Computed values

[HSEsol] ordered La3AsSe1.5S0.5 in C2, monoclinic: density of states within about 0.4 eV of the Fermi level = 0.371 states/eV per atom
[DFT (PBEsol)] Ni5Sb in Cmmm, orthorhombic: density of states within about 0.4 eV of the Fermi level = 1.314 states/eV per atom
[DFT (PBEsol)] Ni5AuSn6 in R-3, rhombohedral, -2.25% biaxial strain in the (0001) plane, other dimensions held: density of states within about 0.4 eV of the Fermi level = 0.453 states/eV per atom, energy relative to the unstrained cell = 15.91 meV/atom, mean in-plane stress, positive in tension = -6.841 GPa
[DFT (r2SCAN)] Ni2AuSn in I4/mmm, tetragonal: density of states within about 0.4 eV of the Fermi level = 0.543 states/eV per atom
[DFT (r2SCAN)] Ba2BeAs2 in Cmc21: density of states within about 0.4 eV of the Fermi level = 0.107 states/eV per atom, highest zone-centre vibration of the computed cell = 506.3 cm⁻¹
[OFR2] C15 NbCr2 in Fd-3m, cubic: density of states within about 0.4 eV of the Fermi level = 1.085 states/eV per atom
[HSE12s] MgSnPbAs2 in Cm: density of states within about 0.4 eV of the Fermi level = 0.209 states/eV per atom, energy of mixing from MgSn2As2 and MgPb2As2 in the R-3m structure = 3.714 meV/atom
[DFT (PBEsol)] CrPd2Ni3P3 in Amm2, orthorhombic: density of states within about 0.4 eV of the Fermi level = 0.454 states/eV per atom, spin polarisation near the Fermi level = 6.78 %, shear modulus (Hill average) = 69.00 GPa, Young's modulus (Hill average) = 186.5 GPa, highest zone-centre vibration of the computed cell = 386.4 cm⁻¹, largest spin moment on one atom = 1.584 μB
[DFT (PBEsol)] Sr4Ir4AlSnSi2 in I4mm, tetragonal: density of states within about 0.4 eV of the Fermi level = 0.515 states/eV per atom, shear modulus (Hill average) = 39.20 GPa, Young's modulus (Hill average) = 94.22 GPa, highest zone-centre vibration of the computed cell = 366.3 cm⁻¹, energy of mixing from Sr2Ir2AlSi and Sr2Ir2SnSi in the P4mm structure = 1.914 meV/atom, Poisson's ratio (Hill average) = 0.202
[DFT (r2SCAN)] ordered Ta0.5Nb1.5Ti0.5Hf0.5Si2 in Pm, monoclinic: density of states within about 0.4 eV of the Fermi level = 0.343 states/eV per atom, highest zone-centre vibration of the computed cell = 478.6 cm⁻¹, energy of mixing from TaTiNb4Si4 and TaTiHf4Si4 in the P4/m structure = -11.62 meV/atom
[r²SCAN+SOC] Ta2TiCo9 in P-3m1, trigonal, -3% biaxial strain in the (0001) plane: density of states within about 0.4 eV of the Fermi level = 0.848 states/eV per atom, energy relative to the unstrained cell = 41.61 meV/atom, mean in-plane stress, positive in tension = -20.61 GPa
[MS-B86bl] Ag4CuAu3P4 in I-42m, tetragonal: density of states within about 0.4 eV of the Fermi level = 0.361 states/eV per atom